PBEsol+DMFT gives the (1 0 1) RhIn2 surface in I4/mcm (6.4 Å thin film) a largest long-lived d-shell local moment in the paramagnetic state of 0.060 μB, a maximum equal-time d-shell moment of 1.145 μB and a quasiparticle mass renormalization of 1.063.
PBEsol+DMFT gives neutral Co_La in La2Co3PtAs4 in P-4m2 (30-atom simulation cell) a largest long-lived d-shell local moment in the paramagnetic state of 1.181 μB and a maximum equal-time d-shell moment of 1.689 μB.
PBEsol+DMFT gives the (10-10) FeB2 surface in P63/mmc (7.2 Å thin film) a largest long-lived d-shell local moment in the paramagnetic state of 0.698 μB, a maximum equal-time d-shell moment of 1.806 μB and a quasiparticle mass renormalization of 1.854.
PBEsol+DMFT predicts that a sheet of CuGeO3 in C2/m (1 monolayer) (remark: not the ground state) has a largest long-lived d-shell local moment in the paramagnetic state of 0.868 μB and a maximum equal-time d-shell moment of 0.946 μB.
PBEsol+DMFT gives CrPd5Te in P4/mmm (remark: not the ground state) a largest long-lived d-shell local moment in the paramagnetic state of 4.431 μB and a maximum equal-time d-shell moment of 4.504 μB.
PBEsol+DMFT gives neutral V_Co in ScFeCo2C in P4/mmm (30-atom simulation cell) a largest long-lived d-shell local moment in the paramagnetic state of 0.780 μB and a maximum equal-time d-shell moment of 1.870 μB.
PBEsol+DMFT gives the (1 1 0) IrRhIn2 surface in Fm-3m (4.5 Å thin film) a largest long-lived d-shell local moment in the paramagnetic state of 0.108 μB, a maximum equal-time d-shell moment of 1.163 μB and a quasiparticle mass renormalization of 1.098.
PBEsol+DMFT gives Nb3Pd in Cmmm a largest long-lived d-shell local moment in the paramagnetic state of 0.095 μB, a maximum equal-time d-shell moment of 1.750 μB and a quasiparticle mass renormalization of 1.109.